Compound, Symmetry, Case, Theory, Remark, Result
monoclinic HfO2, P21/c, "Sc on Hf's site, charge +1, spin 1, about C1 symmetry, nucleus: O with 1 Sc at 2.16 Å and 2 Hf at 2.16 to 2.23 Å, with the most spin", r²SCAN on HSE06 geometries, "a lower, rearranged state exists; in a test radical the isotropic part was over 25% off the all-electron value", a_iso(¹⁷O) -41.9 MHz; anisotropic ¹⁷O hyperfine coupling constant b (A∥ = a + 2b) -53.4 MHz
α-alumina, -, "germanium–silicon complex (Ge_Al–Si_Al), charge +1, spin 1/2, about C1 symmetry, nucleus: O with 3 Al at 1.85 to 2.00 Å and 1 Ge at 1.87 Å, 1.87 Å from the atom with the most spin", DD-PBE0 on HSE06 geometries, this charge is never the stable one, a_iso(¹⁷O) -99.5 MHz; anisotropic ¹⁷O hyperfine coupling constant b (A∥ = a + 2b) -14.9 MHz; net spin within the atom's Voronoi cell 0.084 electrons